Simulation summary

1. cubic ordered AlSb0.75As0.25 (P-43m), Rh_Al defect, ordered alloy: r2SCAN+rVV10 (remark: this charge state isn't settled) r_min(Rh–As), charge state q = +2 2.42 Å, off-center distance of the Rh dopant, charge state +2 0.14 Å, r_min(Rh–As), charge state q = 0 2.44 Å, off-center distance of the Rh dopant, charge state 0 0.25 Å, r_min(Rh–As), charge state q = -1 2.43 Å, off-center distance of the Rh dopant, charge state -1 0.29 Å
2. InAl3As4 (P-43m), Rh on In's site, an ordered alloy: HSE06 r_min(Rh–As), charge state q = -1 2.46 Å, off-center distance of the Rh dopant, charge state -1 0.01 Å, r_min(Rh–As), charge state q = -2 2.44 Å, off-center distance of the Rh dopant, charge state -2 0.20 Å
3. monoclinic As2Se3, Rh_As defect, site 4e (3 × Se, mean bond length 2.42 Å): DD-RSH-CAM r_min(Rh–As), charge state q = -4 2.35 Å, off-center distance of the Rh dopant, charge state -4 1.33 Å